Ce₃SnO₈ (space group P4/mmm, #123) by GGA-PBE => calculated density 7.035 g/cm^3, average nearest-neighbor distance 2.324 Å, unit-cell edge length a 3.815 Å, c-axis lattice parameter 10.82 Å, mean bond length between the Sn site and its 8 nearest neighbours 2.290 Å
Al₂NP (space group R3m, #160) by GGA-PBE => calculated density 2.688 g/cm^3, average nearest-neighbor distance 2.040 Å, unit-cell edge length a 3.480 Å, c-axis lattice parameter 17.49 Å, mean distance between the Al site and its first-shell neighbors 2.099 Å